Q: What does r2SCAN give for the point defect Mg_Ag in hexagonal Co3Ag (#187) (1 out of 9) (remark: doubtful: the cells may differ in a second way, such as a distortion that only some of them made, so their differences needn't come from the stated change)?
A: The substitution energy is -0.92 eV.

Q: What does PBEsol give for the (110) surface of ThSe (Pm-3m) (20.4 Å film)?
A: The density of states within about 0.2 eV of the Fermi level is 0.894 states/eV per atom.

Q: What does r2SCAN give for the point defect C_i (q = 0) in monoclinic Co3Ni4Al7 (#6) (28-atom host supercell)?
A: The largest shift of a host atom is 0.347 Å.

Q: What does SevenNet-0 (machine-learned potential) give for orthorhombic AgNi2GaF8 (#65)?
A: The shear modulus (Hill average) is 25.53 GPa, the Young's modulus (Hill average) is 70.01 GPa, the Poisson's ratio (Hill average) is 0.371, the longitudinal speed of sound in a polycrystal is 5.048 km/s, the transverse speed of sound in a polycrystal is 2.285 km/s and the elastic Debye temperature is 329.2 K.

Task: estimate the r2SCAN result for Mo substituting for Sc in Sc2AsS (R-3m) (1 in 14).
Answer: density of states within about 0.4 eV of the Fermi level 0.359 states/eV per atom

Task: estimate the HSE06 result for a (100)-oriented tetragonal Ga3NP2 surface (#119) (3.6 Å thick).
Answer: ionization potential 5.58 eV

Q: What does PBEsol+D3 give for the point defect C_N (site 6 of 8) in monoclinic ZnN6 (#5) (x_C = 8.33%)?
A: The net spin moment of the cell is 1 μB and the largest spin moment on one atom is 0.241 μB.

Q: What does vdW-DF3-opt1 give for tetragonal ZrCoBC (#129)?
A: The density of states within about 0.2 eV of the Fermi level is 0.306 states/eV per atom.

Q: What does SCAN+rVV10 give for the point defect B_i (q = 0) in monoclinic Sc4BiTe2Se (#10) (pure-element reservoirs, 32-atom supercell) (remark: doubtful: it includes the strain energy of another functional's geometry)?
A: The defect formation energy is 2.23 eV.

Q: What does HSE06 give for the point defect S_O (site 1 of 4) in monoclinic CaGa4O7 (#15) (1 out of 14)?
A: The calculated widest gap near the Fermi level is 3.238 eV and the calculated gap between filled and empty levels is 3.238 eV.

Q: What does PBEsol give for monoclinic ordered NiSi0.5Ge0.5 (#4)?
A: The volume is 11.9 Å³ per atom.

Task: estimate the r2SCAN result for a (110)-oriented film of NbRh2Al3 (~8 Å thick, indexed on the ordered crystal's axes, outermost Al replaced by Ti).
Answer: density of states within about 0.2 eV of the Fermi level 0.631 states/eV per atom

Task: estimate the PET-OMat-S (machine-learned potential) result for the point defect As_i (q = 0) in tetragonal Al2AsBi (#122) (pure-element reservoirs, 32-atom supercell).
Answer: defect formation energy 2.02 eV

Task: estimate the r²SCAN+D3(BJ) result for a neutral P-on-As antisite in Rb2AsP2 (Fmmm) (50-atom cell, from the pure elements).
Answer: defect formation energy -0.12 eV

Q: What does PBEsol give for the (001) surface of V4CuTe8 (F-43m) (16.1 Å film)?
A: The surface energy is 0.45 J/m².

Task: estimate the HSEsol+SOC result for trigonal Zn2InSb2 (#164).
Answer: calculated band gap 0.00 eV